Compound  System  Theory  Remark  Result
amorphous indium zinc oxide with an atomic In:Zn ratio of 1:2  O atom (bonded to 1 In and 3 Zn; 2.62 Å from the defect) at an O vacancy holding one H (charge +1; as H on metal; the missing O was bonded to 4 Zn; nearest metals Zn at 1.8 Å, Zn at 1.8 Å, Zn at 2.0 Å, Zn at 2.4 Å and Zn at 3.1 Å)  DFT-r2SCAN  such values missed their lab check; a learned potential made the glass  C_Q(¹⁷O) -3.27 MHz; quadrupole asymmetry parameter η 0.89
amorphous InGaZnO4 (cooled at 270 K/ps)  O atom (bonded to 1 In, 1 Ga and 2 Zn; 3.79 Å from the defect) at interstitial H (charge -1; as a hydroxyl; nearest metals In at 2.4 Å, In at 2.6 Å, Zn at 2.6 Å, Zn at 2.8 Å and Ga at 2.9 Å)  HSE06 on r2SCAN geometries  such values missed their lab check; a learned potential made the glass; it may ionize in a larger cell; metals trap two of the electrons, and in HSE06 such forms are almost never as stable as charge +1; includes a lasting rearrangement of the glass  C_Q(¹⁷O) 3.61 MHz
amorphous gallium zinc oxide with an atomic Ga:Zn ratio of 5:1  O atom (bonded to 3 Ga; 3.74 Å from the defect) at interstitial H (charge -1; as H on metal; nearest metals Ga at 1.5 Å, Zn at 2.0 Å, Ga at 3.0 Å, Ga at 3.3 Å and Ga at 3.3 Å)  DFT-r2SCAN  such values missed their lab check; a learned potential made the glass; usually not the lowest form at this charge; includes a lasting rearrangement of the glass  C_Q(¹⁷O) 5.22 MHz; quadrupole asymmetry parameter η 0.15
amorphous Ga2O3 (a-Ga2O3)  O atom (bonded to 3 Ga at 1.89 to 2.07 Å), defect-free, quenched sample 6  HSE06 on r2SCAN geometries  such values missed their lab check; a learned potential made the glass  C_Q(¹⁷O) 4.66 MHz
a-In–Ga–Zn–O with cation ratio In:Ga:Zn = 1:4:1  O atom (bonded to 1 In and 2 Ga; 2.76 Å from the defect) at an O vacancy (charge 0; the missing O was bonded to 3 Ga; nearest metals Ga at 1.4 Å, Ga at 1.7 Å, Ga at 2.4 Å, Ga at 3.5 Å and In at 3.6 Å)  DFT-r2SCAN  such values missed their lab check; a learned potential made the glass  C_Q(¹⁷O) 3.53 MHz; quadrupole asymmetry parameter η 0.59
a-In–Ga–Zn–O with cation ratio In:Ga:Zn = 10:1:1  O atom (bonded to 3 In and 1 Zn; 3.42 Å from the defect) at an O vacancy (charge 0; the missing O was bonded to 3 In; nearest metals In at 2.1 Å, In at 2.2 Å, In at 2.8 Å, In at 3.6 Å and In at 3.6 Å)  LAK on r2SCAN geometries  such values missed their lab check; a learned potential made the glass; it may ionize in a larger cell; includes a lasting rearrangement of the glass  C_Q(¹⁷O) 2.63 MHz
a-In–Ga–Zn–O with cation ratio In:Ga:Zn = 4:1:1  O atom (bonded to 2 In and 1 Zn; 3.68 Å from the defect) at interstitial H (charge +1; as a hydroxyl; nearest metals In at 2.6 Å, In at 2.7 Å, In at 2.7 Å, In at 3.0 Å and In at 3.1 Å)  LAK on r2SCAN geometries  such values missed their lab check; a learned potential made the glass; the sign means little, as η is near 1  C_Q(¹⁷O) 4.61 MHz
a-In–Ga–Zn–O with cation ratio In:Ga:Zn = 3:2:1  O atom (bonded to 1 In and 2 Ga; 2.81 Å from the defect) at an O vacancy holding one H (charge +1; as H on metal; the missing O was bonded to 2 In and 1 Ga; nearest metals In at 1.9 Å, In at 2.1 Å, Ga at 2.7 Å, Ga at 3.1 Å and Ga at 3.4 Å)  DFT-r2SCAN  such values missed their lab check; a learned potential made the glass  C_Q(¹⁷O) 5.92 MHz; quadrupole asymmetry parameter η 0.59
amorphous gallium zinc oxide with an atomic Ga:Zn ratio of 1:2  O atom (bonded to 1 Ga and 3 Zn; 3.86 Å from the defect) at an O vacancy (charge 0; the missing O was bonded to 1 Ga and 3 Zn; nearest metals Zn at 1.4 Å, Zn at 1.8 Å, Zn at 1.8 Å, Ga at 3.2 Å and Zn at 3.2 Å)  DFT-r2SCAN  such values missed their lab check; a learned potential made the glass; includes a lasting rearrangement of the glass  C_Q(¹⁷O) 1.29 MHz; quadrupole asymmetry parameter η 0.22
amorphous indium gallium oxide with an atomic In:Ga ratio of 1:1  O atom (bonded to 1 In and 2 Ga at 1.81 to 2.21 Å), defect-free, quenched sample 8  HSE06 on r2SCAN geometries  such values missed their lab check; a learned potential made the glass  C_Q(¹⁷O) 6.02 MHz
a-In–Ga–Zn–O with cation ratio In:Ga:Zn = 3:1:1  O atom (bonded to 3 In and 1 Ga; 3.73 Å from the defect) at an O vacancy with one H 2.9 Å away (charge -1; as H on metal; the missing O was bonded to 2 In, 1 Ga and 1 Zn; the metals nearest to the vacant site are Ga at 1.4 Å, In at 2.0 Å, In at 2.2 Å, Zn at 2.4 Å and Ga at 3.2 Å)  DFT-r2SCAN  such values missed their lab check; a learned potential made the glass; the structure isn't a minimum in HSE06; it may ionize in a larger cell; metals trap two of the electrons, and in HSE06 such forms are almost never as stable as charge +1  C_Q(¹⁷O) -2.22 MHz; quadrupole asymmetry parameter η 0.69
amorphous gallium zinc oxide with an atomic Ga:Zn ratio of 1:5  O atom (bonded to 1 Ga and 3 Zn; 2.99 Å from the defect) at an O vacancy (charge +2; the missing O was bonded to 1 Ga and 3 Zn; nearest metals Zn at 2.2 Å, Zn at 2.4 Å, Zn at 2.8 Å, Ga at 2.9 Å and Ga at 3.1 Å)  DFT-r2SCAN  such values missed their lab check; a learned potential made the glass; includes a lasting rearrangement of the glass  C_Q(¹⁷O) 3.94 MHz; quadrupole asymmetry parameter η 0.48
a-In–Ga–Zn–O with cation ratio In:Ga:Zn = 5:1:6  O atom (bonded to 1 In, 1 Ga and 1 Zn; 2.98 Å from the defect) at an O vacancy (charge +2; the missing O was bonded to 2 In and 2 Zn; nearest metals Zn at 2.2 Å, In at 2.2 Å, Zn at 2.6 Å, In at 2.6 Å and Ga at 3.3 Å)  DFT-r2SCAN  such values missed their lab check; a learned potential made the glass  C_Q(¹⁷O) 4.92 MHz; quadrupole asymmetry parameter η 0.22
a-In–Ga–Zn–O with cation ratio In:Ga:Zn = 2:1:1  O atom (bonded to 4 In; 3.22 Å from the defect) at an O vacancy with one H 2.6 Å away (charge -1; as H on metal; the missing O was bonded to 1 In, 1 Ga and 2 Zn; the metals nearest to the vacant site are Ga at 1.6 Å, In at 1.7 Å, Zn at 2.2 Å, Zn at 2.3 Å and Zn at 3.6 Å)  LAK on r2SCAN geometries  such values missed their lab check; a learned potential made the glass; metals trap two of the electrons, and in HSE06 such forms are almost never as stable as charge +1  C_Q(¹⁷O) 1.81 MHz
amorphous In2O3 (a-In2O3)  O atom (bonded to 4 In at 2.11 to 2.43 Å), defect-free, quenched sample 7  HSE06 on r2SCAN geometries  such values missed their lab check; a learned potential made the glass  C_Q(¹⁷O) -2.36 MHz
amorphous indium zinc oxide with an atomic In:Zn ratio of 1:1  O atom (bonded to 3 In and 1 Zn; 3.68 Å from the defect) at interstitial H (charge -1; as a hydroxyl; nearest metals Zn at 2.4 Å, Zn at 2.5 Å, Zn at 2.8 Å, Zn at 2.8 Å and Zn at 2.8 Å)  HSE06 on r2SCAN geometries  such values missed their lab check; a learned potential made the glass; it may ionize in a larger cell; metals trap two of the electrons, and in HSE06 such forms are almost never as stable as charge +1  C_Q(¹⁷O) -2.41 MHz
amorphous In-Ga oxide (In:Ga = 1:2)  O atom (bonded to 4 In; to 3 In without the defect; 3.74 Å from the defect) at an O vacancy holding one H (charge -1; as H on metal; the missing O was bonded to 1 In and 3 Ga; nearest metals Ga at 1.4 Å, Ga at 2.0 Å, Ga at 2.3 Å, In at 3.1 Å and Ga at 3.3 Å)  DFT-r2SCAN  such values missed their lab check; a learned potential made the glass; metals trap two of the electrons, and in HSE06 such forms are almost never as stable as charge +1  C_Q(¹⁷O) -3.81 MHz; quadrupole asymmetry parameter η 0.54
amorphous indium zinc oxide with an atomic In:Zn ratio of 2:1  O atom (bonded to 4 In; 2.16 Å from the defect) at interstitial H (charge -1; as a hydroxyl; nearest metals Zn at 2.3 Å, In at 2.5 Å, In at 2.7 Å, In at 2.8 Å and In at 2.9 Å)  HSE06 on r2SCAN geometries  such values missed their lab check; a learned potential made the glass; it may ionize in a larger cell; metals trap two of the electrons, and in HSE06 such forms are almost never as stable as charge +1  C_Q(¹⁷O) 4.33 MHz
amorphous gallium zinc oxide with an atomic Ga:Zn ratio of 1:1  O atom (bonded to 2 Ga and 1 Zn; 3.61 Å from the defect) at interstitial H (charge -1; as H on metal; nearest metals Zn at 1.6 Å, Zn at 1.8 Å, Ga at 2.8 Å, Zn at 2.9 Å and Zn at 2.9 Å)  HSE06 on r2SCAN geometries  such values missed their lab check; a learned potential made the glass; usually not the lowest form at this charge  C_Q(¹⁷O) 4.19 MHz
amorphous indium gallium oxide with an atomic In:Ga ratio of 2:1  O atom (bonded to 3 In; 3.92 Å from the defect) at an O vacancy holding one H (charge +1; as H on metal; the missing O was bonded to 2 In and 1 Ga; nearest metals Ga at 1.9 Å, In at 2.3 Å, In at 2.6 Å, In at 3.2 Å and In at 3.4 Å)  LAK on r2SCAN geometries  such values missed their lab check; a learned potential made the glass  C_Q(¹⁷O) 5.42 MHz
a-In–Ga–Zn–O with cation ratio In:Ga:Zn = 2:1:2  O atom (bonded to 2 In and 1 Ga; 3.99 Å from the defect) at an O vacancy holding one H (charge +1; as H on metal; the missing O was bonded to 2 In and 1 Zn; nearest metals In at 2.0 Å, Zn at 2.1 Å, In at 2.1 Å, Zn at 2.9 Å and Ga at 3.6 Å)  DFT-r2SCAN  such values missed their lab check; a learned potential made the glass  C_Q(¹⁷O) 4.25 MHz; quadrupole asymmetry parameter η 0.62
amorphous indium gallium oxide with an atomic In:Ga ratio of 1:5  O atom (bonded to 3 Ga at 1.84 to 1.88 Å) (the lower in coupling of 2 such), defect-free, quenched sample 6  HSE06 on r2SCAN geometries  such values missed their lab check; a learned potential made the glass  C_Q(¹⁷O) 5.65 MHz
a-In–Ga–Zn–O with cation ratio In:Ga:Zn = 1:1:4  O atom (bonded to 2 In and 2 Zn at 2.04 to 2.22 Å), defect-free, quenched sample 5  DFT-r2SCAN  such values missed their lab check; a learned potential made the glass  C_Q(¹⁷O) -2.73 MHz; quadrupole asymmetry parameter η 0.32
amorphous indium zinc oxide with an atomic In:Zn ratio of 1:5  O atom (bonded to 1 In and 3 Zn; 3.81 Å from the defect) at an O vacancy holding two H (charge 0; as two H on metals; the missing O was bonded to 2 In and 2 Zn; nearest metals Zn at 2.1 Å, Zn at 2.1 Å, In at 2.2 Å, In at 2.8 Å and Zn at 3.2 Å)  HSE06 on r2SCAN geometries  such values missed their lab check; a learned potential made the glass  C_Q(¹⁷O) 2.04 MHz